{"formula": "4H-SiC", "sg": "P63mc", "case": "interstitial P, 4H polytype, charge +1", "xc": "r²SCAN", "distance between P and its nearest C neighbour [Å]": 1.77, "bond-stretching force constant k between P and its nearest C neighbor [eV/Å²]": 17.5, "P–C distance to the 2nd nearest C atom [Å]": 1.81, "bond-stretching force constant between phosphorus and its 2nd closest carbon atom [eV/Å²]": 14.0, "distance between P and its nearest Si neighbour [Å]": 2.02, "bond-stretching force constant k between P and its nearest Si neighbor [eV/Å²]": 26.0}